First-principles data

Calculations on W$_{6}$Ta$_{3}$Na$_{2}$H$_{11}$ (space group Imm2) with r2SCAN meta-GGA yield a formation energy per atom of -0.10 eV per atom.

Calculations on SiAs2O5 (space group P-421m) with GGA-PBE yield a formation energy per atom of -1.73 eV per atom.

Calculations on B$_{2}$F$_{4}$ (space group P2$_{1}$/c) with optB86b-vdW yield a formation energy per atom of -2.43 eV per atom.

With r2SCAN+U, we obtain for Ni$_{2}$CuO$_{3}$ (space group Cmcm) a formation energy per atom of -1.07 eV per atom.